| Compound | Case | Theory | Remark | Result |
|---|---|---|---|---|
| pyrrole adsorbed on bare Rh(111) | coverage 1.01 per nm², intact | r2SCAN+rVV10 | this method missed its lab check | adsorption energy E_ads (negative = exothermic) -2.38 eV |
| SiF3 adsorbed on α-cristobalite SiO2(101) with 4.9 × 10¹⁴ single silanols per cm² | associative (non-dissociative) adsorption at 0.61 nm⁻² | r2SCAN+rVV10 | this method missed its lab check; at best metastable, as a reacted form is lower in r2SCAN+rVV10 | adsorption energy E_ads (negative = exothermic) -0.53 eV |
| Ru(PhEt)(chd) adsorbed on Ru(0001) precovered with 3.8 NH per nm² | 1.59 nm² cell, PhEt: ethylbenzene, chd: 1,3-cyclohexadiene | RPBE//rev-vdW-DF2 | the same calculation in rev-vdW-DF2 missed its lab check on clean surfaces | E_ads (negative if bound) 1.11 eV; weakening of adsorption relative to the clean surface (positive if weaker) 0.72 eV |
| SF6 adsorbed on H-terminated Si(110), with one H on each top Si atom | associative (non-dissociative) adsorption at 0.80 nm⁻² | HSE06-D3//r2SCAN+rVV10 | not checked against measurements | adsorption energy E_ads (negative = exothermic) -0.18 eV |
| CF4 on beta-Si3N4 (0001) having 6.0 OH/nm² plus 6.0 NH/nm² | associative (non-dissociative) adsorption at 0.67 nm⁻² | RPBE-D3//r2SCAN+rVV10 | not checked against measurements; the surface is metastable, as it has a lower form | adsorption energy E_ads (negative = exothermic) -0.14 eV |
| CH3CHCH2/Ir(111) adsorption system | - | r2SCAN+rVV10//rev-vdW-DF2 | the same calculation in rev-vdW-DF2 missed its lab check | E_ads (negative if bound) -1.60 eV; formation energy (reference species: CH4(g), H2(g)) 1.57 eV |
| AlHI2 adsorbed on Al-terminated θ-CuAl2(001) | - | optB88-vdW//rev-vdW-DF2 | the same calculation in rev-vdW-DF2 missed its lab check | E_ads (negative if bound) -2.06 eV; reaction energy of formation from solid aluminum, gaseous HI and gaseous H2 -3.70 eV |
| AlMe2Cl adsorbed on Ge(100)-(2×1), with one Cl on each dimer atom | coverage 0.78 per nm², intact | RPA@PBEsol//r2SCAN+rVV10 | not checked against measurements; counts from the monomer, though the vapour can be largely dimers; at best metastable, as a reacted form is lower in r2SCAN+rVV10 | adsorption energy E_ads (negative = exothermic) -0.46 eV |